Computed values

Mo self-diffusion along the Σ13 (431)[-111] symmetric tilt grain boundary in bcc Mo was studied in DFT (PBEsol) (remark: the same calculation in r2SCAN missed its lab check), where its vacancy migration barrier along [$\bar{1}$11] (Mo vacancy) equals 0.90 eV, its vacancy migration barrier along [2$\bar{5}$7] (Mo vacancy) equals 0.90 eV, its energy barrier for migration of molybdenum self-interstitials parallel to [$\bar{1}$11] equals 0.47 eV and its energy barrier for migration of molybdenum self-interstitials parallel to [2$\bar{5}$7] equals 0.47 eV.